Computed values

Calculations on W3Al2Si4 (No. 5) with DFT (r2SCAN) yield a shear modulus of 155 GPa and a modulus of elasticity of 376 GPa. With r2SCAN+rVV10, we obtain for SmBi3S6 (101) (No. 11) a γ_surf of 0.3 J m⁻². With a learned potential, harmonic, on a structure that the potential relaxed and DFT didn't, we obtain for ScHf2N3 (No. 164) (element: Hf) a MLIP-predicted lowest ω_opt(Γ) (< 0 if imaginary) of 115 cm^-1, a MLIP highest zone-center phonon frequency without the non-analytical correction of 555 cm^-1, a MLIP-predicted frequency of the softest cell-doubling mode (negative for an unstable mode) of 72 cm^-1, a largest imaginary phonon frequency from a machine-learning potential (given as negative, 0 if none) of 0 cm^-1, a highest phonon frequency from a machine-learned interatomic potential of 574 cm^-1 and a ⟨ωph⟩ (ML potential) of 352 cm^-1. Calculations on ordered In0.5GaAl0.5O3 (120) (No. 33) with DFT (r2SCAN) yield a γ_surf of 1.6 J m⁻². With r2SCAN+rVV10, we obtain for Ba2CuO3 (Immm) a density of 6.36 g/cc, an energy above the lowest-energy combination of other phases of -35 meV per atom and a cohesive energy per atom of 5.09 eV atom⁻¹. Calculations on ordered Ta0.25Nb0.75Te2 (No. 10) with r2SCAN, for the best-conducting or the mean polarisation (remark: above a zero of ε1 at 2.02 eV that is too damped to count) yield a lowest plasmon energy ħω_p (highest-conductivity or averaged polarization) of 19.48 eV. With DFT (r2SCAN), we obtain for Sc3Se2S (Immm) a density of 4.61 g/cc, an energy above the lowest-energy combination of other phases of 47 meV per atom, a cohesive energy per atom of 5.25 eV atom⁻¹ and an electronic density of states at the Fermi level N(EF) of 0.50 per eV per atom. Calculations on LiOH (lithium hydroxide) (No. 129) with DFT (r2SCAN) yield a shear modulus of 10 GPa and a modulus of elasticity of 26 GPa. With strained cells' levels (r2SCAN, without spin-orbit coupling), we obtain for tetragonal lithium indium oxide a DP constant for holes of 1.5 eV. With DFT (r2SCAN), we obtain for arsenopyrite-type RuSbTe (No. 14) a density of 8.70 g/cc, an energy above the lowest-energy combination of other phases of 18 meV per atom and a cohesive energy per atom of 4.06 eV atom⁻¹. In experiments on it, the density is 8.87 g/cm³ (arsenopyrite type, 298 K, X-ray density). With rev-vdW-DF2, we obtain for tetragonal bismuth chloride oxide (No. 129) an enthalpy of formation of -1.4 eV atom⁻¹. When it is measured, the formation enthalpy is -366.9 kJ/mol (298.15 K). Calculations on Hg3BeSe4 (I-42m) with r2SCAN, quasi-harmonic to first order yield a mean linear thermal expansion coefficient at 300 K from r2SCAN of 7.1 ×10⁻⁶ K⁻¹, a r²SCAN mean coefficient of linear thermal expansion (CLTE) between 300 and 1000 K of 7.8 ×10⁻⁶ K⁻¹, a Grüneisen γ (300 K, r²SCAN) of 0.78 and an isochoric temperature derivative of pressure at 300 K from r2SCAN of 1.17 MPa/K. With DFT (r2SCAN), we obtain for HoSc4Mg5 (No. 123) (remark: 4f moments left out; the magnetic order is undecided) a site magnetic moment (max.) of 0.28 Bohr magnetons, a net magnetization of 0.01 T, an absolute spin polarisation at the Fermi level of 5 % and a FM stabilisation energy against the most favourable competing order of -2 meV per magnetic atom. With r2SCAN+rVV10, we obtain for CdIn2SiAs4 (No. 121) a mean atomic volume of 26 A^3/atom. With r2SCAN+rVV10, we obtain for AgCuCdSiTe4 (103) (No. 82) a γ_surf of 0.5 J m⁻². With hybrid DFT (HSE06), we obtain for Cu2MgO4 (I41/amd) an a-axis lattice thermal conductivity at 300 K (BTE, HSE06) of 47.51 W/m-K, a HSE06 phonon thermal conductivity in the b direction at 300 K from Boltzmann transport theory of 47.51 W/m-K, a lattice part of the thermal conductivity parallel to c at 300 K (Boltzmann transport theory, HSE06 hybrid DFT) of 6.53 W/m-K, a MFP below which phonons contribute 50% of κ_lat at 300 K (HSE06, BTE) of 59.3 nm, an average isotopically pure lattice thermal conductivity at 300 K (BTE, HSE06) of 34.65 W/m-K and a 4ph share of the total scattering rate of heat-carrying phonons at 300 K (HSE06 phonon BTE) of 6.1 %. Calculations on TbCoSi3 (I4mm) with DFT (r2SCAN) yield a mean atomic volume of 15 A^3/atom. Calculations on ordered RhIn0.75Ga0.25 (No. 229) with r2SCAN+rVV10 yield a plasma energy along the a direction of 4.88 eV, an ωp,b of 4.88 eV, a c-axis plasma energy ħω_p of 4.88 eV and an ωp (maximum over directions) of 4.88 eV. With r2SCAN+rVV10, we obtain for CrSeCl (No. 59) (remark: without scattering by spins) a lattice thermal conductivity κa at 300 K from r2SCAN BTE calculations of 25.03 W/m-K, a lattice thermal conductivity along the b axis at 300 K (BTE, r2SCAN) of 12.97 W/m-K, a κL,c(300 K) from DFT (r2SCAN) + phonon BTE of 1.15 W/m-K, a mean κ_lat at 300 K with no phonon–isotope scattering (r2SCAN phonon BTE) of 13.88 W/m-K and a highest directional κL at 300 K (r2SCAN+vdW) of 25.0 W/m-K. With Boltzmann equation in r2SCAN+U, we obtain for SnVO4 (No. 109) (temperature: 300) (remark: without scattering by spins) a directionally averaged κL at 300 K (BTE, r2SCAN+U) of 4.82 W/m-K, a r2SCAN+U BTE phonon thermal conductivity κph in the direction of poorest heat conduction at 300 K of 4.73 W/m-K and a κ_lat anisotropy ratio (max/min) at 300 K from BTE calculations using r2SCAN with a Hubbard U correction of 1.05. With r2SCAN, from the Fermi surface, we obtain for Sc2Zn3 (No. 139) a mean plasma frequency of 3.87 eV. Calculations on Sc2SbTe (No. 194) with the bands' velocities (r2SCAN, with PBEsol's spin-orbit correction) yield a ħω_p (r2SCAN, incl. any SOC correction) of 3.18 eV. With Boltzmann equation in the hybrid HSE06, we obtain for CaPo (Fm-3m) a wave-like tunneling fraction of κL at 300 K from the Boltzmann transport equation with HSE06 of 0.76 %, a max/min LTC anisotropy at 300 K (DFT-HSE06 + BTE) of 1.00, a HSE06 lattice thermal conductivity along the least conductive direction at 300 K of 7.50 W/m-K, a mean relative phonon linewidth at 300 K (BTE, HSE06) of 2.37 % and an average lattice thermal conductivity at 300 K from the Boltzmann transport equation (HSE06) of 7.53 W/m-K. Calculations on ZnSc3N2 (P63/mmc) with DFT (r2SCAN) yield a density of 4.42 g/cc, an energy above the lowest-energy combination of other phases of 97 meV per atom, a cohesive energy per atom of 5.35 eV atom⁻¹ and an electronic density of states at the Fermi level N(EF) of 0.50 per eV per atom.